DFT results

Within DFT-r2SCAN, Nb$_{3}$W$_{2}$Al [P4/mmm] is found to have a resistivity times mean free path, ρλ (along c) of 14.43 10⁻¹⁶ Ω m².
Within DFT-r2SCAN, MgTiCu$_{2}$Ga$_{2}$ [P$\bar{3}$m1] (on the lattice of MgScCu2Ga2) is found to have a resistivity times mean free path, ρλ (along c) of 14.84 10⁻¹⁶ Ω m².
GeSiC [P3m1] was studied in DFT-r2SCAN, where its resistivity times mean free path, ρλ (along c) equals 27.12 10⁻¹⁶ Ω m².
LuAu$_{2}$AgGa$_{2}$ [P$\bar{3}$m1] was studied in DFT-r2SCAN, where its resistivity times mean free path, ρλ (along c) equals 10.49 10⁻¹⁶ Ω m².
BaPdSi$_{3}$ [I4mm] was studied in DFT-r2SCAN, where its resistivity times mean free path, ρλ (along c) equals 23.83 10⁻¹⁶ Ω m².
Within DFT-PBEsol, TiPtSi [P63mc] (on the lattice of TiCoSi) is found to have a resistivity times mean free path, ρλ (along c) of 17.78 10⁻¹⁶ Ω m².
Within DFT-r2SCAN, HfTa$_{2}$W$_{3}$ [P$\bar{3}$m1] (on the lattice of TiTa2W3) is found to have a resistivity times mean free path, ρλ (along c) of 8.089 10⁻¹⁶ Ω m².
Within DFT-r2SCAN, alpha-ThSi2-type LaGe$_{2}$ [I4$_{1}$/amd] is found to have a resistivity times mean free path, ρλ (along c) of 15.27 10⁻¹⁶ Ω m².
Within DFT-PBEsol, Mg$_{4}$AgAl [I422] is found to have a resistivity times mean free path, ρλ (along c) of 11.87 10⁻¹⁶ Ω m².
Within DFT-PBEsol, HfNi$_{2}$Si$_{2}$ [I4/mmm] (+2% uniaxial strain along [001], other dimensions held) is found to have a resistivity times mean free path, ρλ (along c) of 7.196 10⁻¹⁶ Ω m², an energy relative to the unstrained cell of 4.729 meV/atom and a uniaxial stress, positive in tension of 5.639 GPa.
Within DFT-r2SCAN, Ta$_{2}$W$_{2}$Cu [I4/mmm] is found to have a resistivity times mean free path, ρλ (along c) of 16.64 10⁻¹⁶ Ω m².
Within DFT-r2SCAN, Ge$_{4}$Si [I4/mmm] is found to have a resistivity times mean free path, ρλ (along c) of 7.126 10⁻¹⁶ Ω m².
CdCuZn$_{2}$ [P4/mmm] (on the lattice of AgCuZn2) was studied in DFT-r2SCAN, where its resistivity times mean free path, ρλ (along c) equals 12.86 10⁻¹⁶ Ω m².
Within DFT-PBEsol, Cu$_{2}$Al [P4/nmm] is found to have a resistivity times mean free path, ρλ (along c) of 8.240 10⁻¹⁶ Ω m².
Y$_{5}$Zn [P4/mmm] was studied in DFT-r2SCAN, where its resistivity times mean free path, ρλ (along c) equals 23.82 10⁻¹⁶ Ω m².
Within DFT-r2SCAN, Mg$_{2}$NiCu$_{3}$ [R$\bar{3}$m] (on the lattice of Mg2IrCu3) (remark: doubtful: two programs disagree under PBEsol) is found to have a resistivity times mean free path, ρλ (along c) of 26.56 10⁻¹⁶ Ω m².
Within DFT-r2SCAN, BaPdGeSi₂ [I4mm, no. 107] is found to have a resistivity times mean free path, ρλ (along c) of 26.54 10⁻¹⁶ Ω m².
Within DFT-PBEsol, Nb$_{3}$Zn$_{2}$ [I4/mmm] (on the lattice of Nb3Au2) is found to have a resistivity times mean free path, ρλ (along c) of 10.91 10⁻¹⁶ Ω m².
Ca$_{4}$CdAs [P4/mmm] was studied in DFT-r2SCAN, where its resistivity times mean free path, ρλ (along c) equals 88.68 10⁻¹⁶ Ω m².
cubic TiC (-1.5% uniaxial strain along [001]) was studied in DFT-PBEsol, where its resistivity times mean free path, ρλ (along c) equals 23.98 10⁻¹⁶ Ω m², its energy relative to the unstrained cell equals 3.629 meV/atom, its uniaxial stress, positive in tension equals -8.165 GPa and its mean Fermi velocity equals 5.607 10⁵ m/s.
Within DFT-PBEsol, Au$_{3}$Ag$_{2}$Sn [R32] (on the lattice of Au3In2Sn) is found to have a resistivity times mean free path, ρλ (along c) of 15.28 10⁻¹⁶ Ω m².
Sr$_{2}$OsGa [R3m] was studied in DFT-r2SCAN, where its resistivity times mean free path, ρλ (along c) equals 20.50 10⁻¹⁶ Ω m².
CaCo2GeP [I4mm] (on the lattice of SrCo2GeP) was studied in DFT-PBEsol, where its resistivity times mean free path, ρλ (along c) equals 15.04 10⁻¹⁶ Ω m².
Within DFT-PBEsol, TaV$_{5}$ [P$\bar{3}$m1] is found to have a resistivity times mean free path, ρλ (along c) of 4.476 10⁻¹⁶ Ω m², a Poisson's ratio (Hill average) of 0.391, a longitudinal speed of sound in a polycrystal of 5.431 km/s, a transverse speed of sound in a polycrystal of 2.300 km/s and an elastic Debye temperature of 322.8 K.